formation of the WCl⁺/Cl⁻ ion pair in electron collisions with free WCl₂ molecules
functional: PBE0-D3(BJ)//ωB97X-D3(BJ)
remark: not checked against measurements; a ground state's spin is unsure
thermodynamic threshold (T = 0 K): 8.95 eV

electron-impact fragmentation of Mo(CO)₃ gas into the anion Mo(CO)₂⁻ and the cation CO⁺
functional: r2SCAN-D4//ωB97X-D3(BJ)
remark: not checked against measurements
thermodynamic threshold (T = 0 K): 15.25 eV

gas-phase EI fragmentation GeS₂ + e⁻ → [GeS]⁺ + S + 2e⁻
functional: B2GP-PLYP-D3(BJ)//ωB97X-D3(BJ)
remark: not checked against measurements
thermodynamic threshold (T = 0 K): 12.61 eV

the gas-phase dissociative ionization e⁻ + MoCpMe → MoMe⁺ + Cp + 2 e⁻
functional: CCSD(T)//ωB97X-D3(BJ)
remark: not checked against measurements; some of this molecule's thresholds have a large triples correction
thermodynamic threshold (T = 0 K): 10.84 eV

gas-phase dissociative electron attachment e⁻ + Al(nPr)Cl2 → Al(nPr)Cl⁻ + Cl
functional: B2GP-PLYP-D3(BJ)//ωB97X-D3(BJ)
remark: not checked against measurements
thermodynamic threshold (T = 0 K): 3.58 eV

the gas-phase dissociative electron attachment e⁻ + WOCl4(PMe3) → WOCl3(PMe3)⁻ + Cl
functional: B2GP-PLYP-D3(BJ)//ωB97X-D3(BJ)
remark: not checked against measurements
thermodynamic threshold (T = 0 K): 0.65 eV

gas-phase ion-pair formation e⁻ + WO2(OiPr)2 → WO2(OiPr)⁻ + OiPr⁺ (rearranged) + e⁻
functional: PBE0-D3(BJ)//ωB97X-D3(BJ)
remark: not checked against measurements
thermodynamic threshold (T = 0 K): 8.42 eV

InCl₂⁺ + AsH₃ + 2e⁻ channel in electron ionization of gas-phase InCl₂(AsH₃)
functional: ωB97M-V//ωB97X-D3(BJ)
remark: not checked against measurements
thermodynamic threshold (T = 0 K): 8.44 eV

electron-impact ion-pair formation from gas-phase Ni(C₂H₄) giving C₂H₄⁺ + Ni⁻
functional: B2GP-PLYP-D3(BJ)//ωB97X-D3(BJ)
remark: not checked against measurements
thermodynamic threshold (T = 0 K): 11.26 eV

gas-phase EI fragmentation GeH₂F + e⁻ → [GeHF]⁺ + H + 2e⁻
functional: CCSD(T)//ωB97X-D3(BJ)
remark: not checked against measurements
thermodynamic threshold (T = 0 K): 11.65 eV

CrO(OH) + O⁺ + 2e⁻ channel in the electron ionization of gas-phase CrO₂(OH)
functional: ωB97M-V//ωB97X-D3(BJ)
remark: not checked against measurements; the double hybrid and the other functionals disagree
thermodynamic threshold (T = 0 K): 18.16 eV

gas-phase dissociative electron attachment e⁻ + HfCp(NH2)3 → Hf(NH2)3⁻ + Cp
functional: PBE0-D3(BJ)//ωB97X-D3(BJ)
remark: not checked against measurements
thermodynamic threshold (T = 0 K): 4.04 eV

gas-phase negative ion formation via e⁻ + CH₂FBr → CH₂F + Br⁻
functional: r2SCAN-D4//ωB97X-D3(BJ)
remark: not checked against measurements
thermodynamic threshold (T = 0 K): -0.48 eV

gas-phase dissociative ionization e⁻ + Si(nPr)F2 → Si(nPr)F + F⁺ + 2 e⁻
functional: r2SCAN-D4//ωB97X-D3(BJ)
remark: not checked against measurements
thermodynamic threshold (T = 0 K): 23.00 eV

the gas-phase dissociative electron attachment e⁻ + MoO2HCl → Mo(O)HCl⁻ + O
functional: r2SCAN-D4//ωB97X-D3(BJ)
remark: not checked against measurements
thermodynamic threshold (T = 0 K): 5.02 eV

gas-phase dissociative ionization e⁻ + Mo(allyl)3 → Mo(allyl)2 + allyl⁺ + 2 e⁻
functional: ωB97M-V//ωB97X-D3(BJ)
remark: not checked against measurements; a ground state's spin is unsure
thermodynamic threshold (T = 0 K): 10.70 eV

the gas-phase ion-pair formation e⁻ + PtCl → Pt⁺ + Cl⁻ + e⁻
functional: PBE0-D3(BJ)//ωB97X-D3(BJ)
remark: not checked against measurements
thermodynamic threshold (T = 0 K): 8.81 eV

gas-phase dissociative electron attachment e⁻ + WMe3 → WMe2 + CH3⁻
functional: B2GP-PLYP-D3(BJ)//ωB97X-D3(BJ)
remark: not checked against measurements
thermodynamic threshold (T = 0 K): 3.05 eV

gas-phase dissociative attachment (e + Rh(PF₃)₄ → PF₃ + Rh(PF₃)₃⁻)
functional: B2GP-PLYP-D3(BJ)//ωB97X-D3(BJ)
remark: not checked against measurements
thermodynamic threshold (T = 0 K): -2.01 eV

the gas-phase ion-pair formation e⁻ + BMeI2 → BMeI⁺ + I⁻ + e⁻
functional: ωB97M-V//ωB97X-D3(BJ)
remark: not checked against measurements
thermodynamic threshold (T = 0 K): 6.98 eV

gas-phase dissociative ionization e⁻ + BMe(OEt) → BMe + OEt⁺ (rearranged) + 2 e⁻
functional: CCSD(T)//ωB97X-D3(BJ)
remark: not checked against measurements
thermodynamic threshold (T = 0 K): 10.91 eV

gas-phase EI fragmentation TiOBr₂ + e⁻ → [TiOBr]⁺ + Br + 2e⁻
functional: CCSD(T)//ωB97X-D3(BJ)
remark: not checked against measurements; some of this molecule's thresholds have a large triples correction
thermodynamic threshold (T = 0 K): 11.86 eV

gas-phase dissociative electron attachment e⁻ + SiHMe2 → SiMe2 + H⁻
functional: r2SCAN-D4//ωB97X-D3(BJ)
remark: not checked against measurements
thermodynamic threshold (T = 0 K): 2.37 eV

gas-phase dissociative ionization e⁻ + LaH(OMe)2 → La(OMe)2 + H⁺ + 2 e⁻
functional: B2GP-PLYP-D3(BJ)//ωB97X-D3(BJ)
remark: not checked against measurements
thermodynamic threshold (T = 0 K): 16.22 eV